Simulation summary

CsMgCl3 [R-3m]; SevenNet-0 (machine-learned potential); atomic volume: 28.8 Å³/atom
TiGeSi2O8 [P3m1]; PBEsol; E_form: -2.57 eV atom⁻¹
Ti3Mo3Co7 [R3m], +1.5% biaxial strain in (11-20), no Poisson relaxation; MACE-MPA-0 (machine-learned potential); ΔE vs. the undeformed cell: 7.148 meV atom⁻¹; avg. in-plane stress (+ = tension): 5.741 GPa
HgSiO3 [C2/m], pressurized to 6 GPa; PBE; calculated minimum direct energy gap: 0.650 eV
YAlO3 (yttrium orthoaluminate) [R-3c], under biaxial strain of +1% in the (0001) plane; PBEsol; ΔE vs. the undeformed cell: 2.868 meV atom⁻¹; avg. in-plane stress (+ = tension): 4.832 GPa
H2MnO2, 2D sheet; HSE06; valence band maximum below the vacuum level: 3.24 eV
Hf2SSe3 [P3m1], under biaxial strain of -2% in the (0001) plane; r²SCAN+rVV10 (remark: without LO-TO splitting); highest phonon wavenumber at q = 0 (without LO–TO splitting): 320 cm^-1
Hf2Zr2CN2 [R3m]; PBEsol; calculated energy band gap: 0.00 eV